Calculated properties

1. monoclinic HfSSe [Cm], two-dimensional (2D) nanosheet, 2-layer-thick film: r²SCAN+D3(BJ) (remark: doubtful) ionization energy 6.1 eV
2. cubic AlB₃N₄ [P4̄3m], neutral point defect v_B, 32-atom cell, chemical potentials of the pure elements: MACE-MPA-0 (machine-learned potential) formation energy E_f 3.8 eV
3. Mg4IrPdIn2 [P-6m2], (11-20) surface, 4.6 Å film: DFT-r2SCAN computed band gap Eg 0.0 eV
4. cubic Sr₂ZrAlO₆ [Fm3̄m], point defect Sn_Zr, 1 out of 4: DFT-r2SCAN unit cell dimension a 7.915 Å, average distance from the dopant site to its 6 nearest neighbors 2.039 Å, relative change in volume per atom -0.628 %
5. tetragonal Mn₈Co [I4/mmm]: MACE-MPA-0 (machine-learned potential) (remark: not the ground state) second-order elastic constant C44 112.3 GPa, ν_VRH 0.279, aggregate compressional wave velocity VP 5.082 km s⁻¹, S-wave velocity of the polycrystalline material 2.812 km s⁻¹, elastic-constant Debye temperature TD 418.2 K
6. tetragonal Ti₃IrCo₂ [P4/mmm], neutral point defect v_Ti (8-fold site), 24-atom supercell: PBEsol+DMFT largest long-lived d-shell local moment in the paramagnetic state 0.390 Bohr magnetons, largest instantaneous d-shell magnetic moment 1.624 Bohr magnetons
7. orthorhombic ordered Mg₀.₅Cd₂.₅Ga [Amm2]: DFT-PBEsol ρ 7.417 g/cm³, average nearest-neighbour interatomic distance 2.925 Å, unit cell dimension a 9.217 Å, lattice parameter b 3.087 Å, c 11.42 Å, average bond length from Mg to its 12 closest atoms 3.105 Å
8. trigonal CaPt₃B [P3̄1m]: DFT-PBEsol near-Fermi-level density of states (DOS, window half-width ≈ 0.4 eV) 0.300 states/eV per atom
9. hexagonal Ti₄AlN₃ [P6₃/mmc], point defect Cd_Ti (3-fold site), dopant: Cd, 12.5%: DFT-r2SCAN computed energy gap between occupied and unoccupied states 0.000 eV
10. tetragonal ZrCu₂Si₂ [I4/mmm], (100) facet, 11.2 Å thin film: MVS workfunction 4.8 eV
11. La2Y3Bi4Sb [Imm2]: DFT-r2SCAN ρ 7.474 g/cm³, average nearest-neighbour interatomic distance 3.189 Å, unit cell dimension a 4.551 Å, lattice parameter b 6.452 Å, c 22.73 Å, average bond length from La to its 6 closest atoms 3.254 Å
12. rhombohedral Ru₃RhCo₃ [R3m], (112̄0) facet, 5.2 Å thin film: PET-OMat-S (machine-learned potential) surface energy γ 2.5 J/m²
13. tetragonal ScMnGe [P4/nmm], point defect Cr_Mn, 1 out of 8: PBEsol+DMFT largest long-lived d-shell local moment in the paramagnetic state 2.428 Bohr magnetons, largest instantaneous d-shell magnetic moment 2.907 Bohr magnetons
14. monoclinic CaLaCuTe₃ [P2₁/m], (110) facet, 7.7 Å thin film: TASK computed band gap Eg 2.0 eV
15. V4Rh5, (100) film, about 8 Å thick ({110} on the underlying cubic axes): MS-B86bl workfunction 4.1 eV
16. rhombohedral CaMgAu₂ [R3̄m], (101̄0) facet, 9.4 Å thin film: DFT-r2SCAN workfunction 3.3 eV
17. trigonal InMnGaF₆ [P312], (112̄0) facet, 10.9 Å thin film: PBEsol+DMFT largest long-lived d-shell local moment in the paramagnetic state 4.922 Bohr magnetons, largest instantaneous d-shell magnetic moment 4.929 Bohr magnetons
18. Ca6SbP5 [P31m]: DFT-r2SCAN (remark: doubtful) optical constant n at 589 nm 3.965, extinction coefficient κ (λ = 589 nm) 0.558
19. Zr2PdGa [P4/mmm], (110) surface, 10.7 Å film: DFT-HSE06 near-Fermi-level density of states (DOS, window half-width ≈ 0.2 eV) 0.498 states/eV per atom
20. orthorhombic Sc₃Te₄ [Pbam], neutral point defect Teᵢ, 28-atom supercell: DFT-PBEsol near-Fermi-level density of states (DOS, window half-width ≈ 0.4 eV) 0.321 states/eV per atom
21. orthorhombic Mg₃La₄ [Cmmm]: DFT-r2SCAN near-Fermi-level density of states (DOS, window half-width ≈ 0.4 eV) 1.353 states/eV per atom
22. tetragonal Pb₅SSe₂Te₂ [I4mm], (010) facet, 9.3 Å thin film: GAM (remark: doubtful: it includes the strain energy of another functional's geometry) surface energy γ 0.1 J/m²
23. Pt3ZnSb2 [Cmcm]: BLYP near-Fermi-level density of states (DOS, window half-width ≈ 0.4 eV) 0.388 states/eV per atom
24. α-PbO2-type TiO₂, point defect Ba_Ti, 1 out of 16: GAM (remark: doubtful: it includes the strain energy of another functional's geometry) energy of substitution 5.0 eV